{"formula": "SiH2Cl2 adsorbed on the silicon-terminated (112) face of tetragonal WSi2 already covered with 8.0 chlorine atoms per square nanometer", "case": "lateral cell area: 1.24 nm²", "xc": "rev-vdW-DF2", "remark": "this method missed its lab check on clean surfaces; the surface itself rearranges; the layer rearranges into a lower form than its reference; the layer has a lower arrangement that the search missed; may include a further rebuilding of the surface", "adsorption energy (negative if bound) [eV]": -0.33, "change in adsorption energy from the clean surface (positive if weaker) [eV]": 0.05}
{"formula": "SiHCl3/Rh(100)", "xc": "rev-vdW-DF2", "remark": "this method missed its lab check; some starts fell apart, so it may be short-lived", "adsorption energy (negative if bound) [eV]": -0.62, "formation energy (against HCl(g), SiH4(g) and H2(g)) [eV]": -3.04}
{"formula": "Si2H6 adsorbed on Si-terminated TaSi2(10-12) precovered with 7.9 CH3 per nm²", "case": "1.53 nm² cell", "xc": "optB88-vdW//rev-vdW-DF2", "remark": "the same calculation in rev-vdW-DF2 missed its lab check on clean surfaces; the surface itself rearranges; an adsorbed state may be short-lived; it may split as it lands; the layer has a lower arrangement that the search missed", "adsorption energy (negative if bound) [eV]": -0.40}
{"formula": "O3 adsorbed on low-cristobalite SiO2(101) with a surface NH2 density of 4.9 nm⁻²", "case": "molecular adsorption, coverage 0.61 nm⁻²", "xc": "ωB97M-V//r2SCAN+rVV10", "remark": "not checked against measurements; the surface is metastable, as it has a lower form; at best metastable, as a reacted form is lower in r2SCAN+rVV10", "adsorption energy (negative if bound) [eV]": -0.10}
{"formula": "TiCl4 on Al-terminated γ-TiAl(110) with 8.8 H nm⁻² preadsorbed", "case": "lateral cell area: 1.37 nm²", "xc": "rev-vdW-DF2", "remark": "this method missed its lab check on clean surfaces", "adsorption energy (negative if bound) [eV]": -2.41, "change in adsorption energy from the clean surface (positive if weaker) [eV]": 0.03}
{"formula": "SiH2Cl2* on Si-terminated PtSi(011) (b < a < c) at a preadsorbed Pt coverage of 17.7 nm⁻²", "case": "lateral cell area: 1.58 nm²", "xc": "RPBE//rev-vdW-DF2", "remark": "the same calculation in rev-vdW-DF2 missed its lab check on clean surfaces; an adsorbed state may be short-lived; it may split as it lands", "adsorption energy (negative if bound) [eV]": 0.29}
{"formula": "B2H6 adsorbed on fluorinated anatase TiO2(101), with 5.2 terminal F and 5.2 bridging F per nm²", "case": "molecular adsorption, coverage 0.86 nm⁻²", "xc": "ωB97M-V//r2SCAN+rVV10", "remark": "not checked against measurements", "adsorption energy (negative if bound) [eV]": -0.24}
{"formula": "Ni(CH2CHCH2)2* on Ni/Si-terminated NiSi(111) precovered with 2.6 N(CH3)2/nm²", "case": "lateral cell area: 1.16 nm²", "xc": "r2SCAN+rVV10//rev-vdW-DF2", "remark": "the same calculation in rev-vdW-DF2 missed its lab check on clean surfaces; the layer rearranges into a higher form than its reference, and a lower one may exist", "adsorption energy (negative if bound) [eV]": -1.86}
{"formula": "SiH3I on Si-terminated Mo5Si3(110)", "xc": "optB88-vdW//rev-vdW-DF2", "remark": "the same calculation in rev-vdW-DF2 missed its lab check; some starts fell apart, so it may be short-lived", "adsorption energy (negative if bound) [eV]": -1.30, "formation energy (against SiH4(g), HI(g) and H2(g)) [eV]": -1.97}
{"formula": "BCl3 adsorbed on bare Si(111), with adatoms and rest atoms (2×2)", "case": "coverage 0.65 per nm², intact", "xc": "ωB97M-V//r2SCAN+rVV10", "remark": "the same calculation in r2SCAN+rVV10 missed its lab check; at best metastable, as a reacted form is lower in r2SCAN+rVV10", "adsorption energy (negative if bound) [eV]": -1.61}
{"formula": "hexafluoroacetylacetone (enol) adsorbed on GaN(0001), with OH on three in four of the top Ga atoms and H2O on the rest", "case": "molecular adsorption, coverage 0.95 nm⁻²", "xc": "RPBE-D3//r2SCAN+rVV10", "remark": "not checked against measurements; the slab has an unscreened polarization field; the surface is metastable, as it has a lower form; at best metastable, as a reacted form is lower in r2SCAN+rVV10", "adsorption energy (negative if bound) [eV]": -0.47}
{"formula": "N2H4 adsorbed on Ru(0001) precovered with 9.8 CO per nm²", "case": "1.02 nm² cell", "xc": "RPBE//rev-vdW-DF2", "remark": "the same calculation in rev-vdW-DF2 missed its lab check on clean surfaces", "adsorption energy (negative if bound) [eV]": -0.81, "change in adsorption energy from the clean surface (positive if weaker) [eV]": -0.03}